crystal & symmetry & system & functional & shortest distance from Si to the nearest Si [Å] & shortest distance from Si to the nearest Al [Å] & shortest distance from Si to the nearest Ni [Å] & shortest distance from Al to the nearest Al [Å] & shortest distance from Al to the nearest Ni [Å] & shortest distance from Ni to the nearest Ni [Å] \\
\hline
nickel monoaluminide (NiAl) & #221 & randomly distributed substitutional Si on Al sites, 11.8 per 100 lattice sites, or 24% of the Al sites & PBEsol & 2.85 & 2.74 & 2.33 & 2.74 & 2.41 & 2.57 \\